Computed values

We ran DFT-HSE06 on Ag3Ir5S9 [No. 148] and found that its E_form is -0.46 eV per atom. We ran DFT-HSE06 on NdY2Ta3O12 [No. 15] (remark: 4f levels left out) and found that its calculated fundamental gap including spin–orbit effects is 5.69 eV. When Ag3NbSe4 [No. 215] is calculated with DFT-HSE06, the calculated band gap E_g is 2.18 eV. We ran AMSET without the carriers' screening of phonons (r²SCAN's bands fitted to HSE06's, with spin-orbit coupling) on HgIn2Se4 [No. 111] (temperature: 600, bands: hse06, carriers: holes, doping: 19) and found that its AMSET-predicted Seebeck coefficient α at n_h = 10¹⁹ cm⁻³ and T = 600 K is 470 μV K⁻¹, its maximum p-type power factor at 600 K from AMSET is 10.6 μW/(cm K²), its p-type PF_max (AMSET, best axis, 600 K) is 12.4 μW/(cm K²), its AMSET peak σS² along the most favorable axis divided by σS² along the least favorable axis at equal p-type doping and 600 K is 1.8 and its peak p-type ZT at 600 K with an assumed lattice thermal conductivity is 0.44. When BaCaSn2Te2O12 [No. 4] is calculated with DFT-HSE06, the calculated band gap E_g is 3.47 eV. We ran DFT-r2SCAN on Ba3Bi3TaO12 [No. 166] and found that its magnetic moment per atom is 0.00 Bohr magnetons per atom. When LiPt4Te4 [R-3m] (spin-orbit: if heavy) is calculated with the Boltzmann equation for a metal (r²SCAN, scaled by Ziman's formula, with PBEsol's spin-orbit correction), the Ziman resistivity ρ_e-ph at T = 77 K (r²SCAN plus SOC correction, if any) is 3.95 micro-ohm cm. When Sr3PbHf4Ge4O20 [No. 5] is calculated with DFT-HSE06, the phonon thermal conductivity κ_ph at 300 K in the best heat-conducting direction, calculated with HSE06 is 1.73 W/(m K).